With r2SCAN, we obtain for Ge on Y's site next to Ge on Y's site in cubic Y2O3 (space group Ia-3) (charge -2, on the Y site with 6 O at 2.25 to 2.33 Å and the Y site with 6 O at 2.28 Å) (remark: such values missed their lab check, which had only other elements) an Y 3d binding energy shift relative to defect-free bulk in the initial-state approximation (single atom 2.8 Å from the defect centre) of -0.39 eV, an Y 3d binding energy shift relative to defect-free bulk in the initial-state approximation (single atom 3.2 Å from the defect centre) of -0.52 eV, an Y 3d binding energy shift relative to defect-free bulk in the initial-state approximation (single atom 4.3 Å from the defect centre) of -0.91 eV, an Y 3d binding energy shift from the defect-free crystal in the initial-state approximation, for one atom 4.6 Å from the defect centre (lower value of 2 site types at this distance) of -0.69 eV, an Y 3d BE shift vs. defect-free bulk in the initial-state approximation (single atom 4.6 Å from the defect centre, higher-valued of 2 environments at this distance) of -0.36 eV and an Y 3d binding energy shift relative to defect-free bulk in the initial-state approximation (single atom 4.8 Å from the defect centre) of -0.73 eV.